Compound  Case  Method  Remark  Result
a-HfO2/a-InGaZn4O7 interface with a nearby oxygen vacancy  d_int = 0.6 Å (in a-InGaZn4O7, from interface #1)  TASK  one site in one model; one charge is only metastable; the glass itself may hold the carrier; a nearby site is lower; a lower state of another sort isn't counted; includes a wider rearrangement of the stack; a lower structure may be missing; the same calculation in HSE06 missed its lab check  E_t − E_v (+2/+1), a-InGaZn4O7 2.42 eV
V_O with added N near the a-Al2O3/a-InGaZn4O7 interface  d_int = 0.2 Å (in a-Al2O3, from interface #1)  HISS  one site in one model; includes a wider rearrangement of the stack; the same calculation in HSE06 missed its lab check  E_t − E_v (+3/+2), a-InGaZn4O7 1.15 eV; E_t − E_v (+2/+1), a-InGaZn4O7 1.86 eV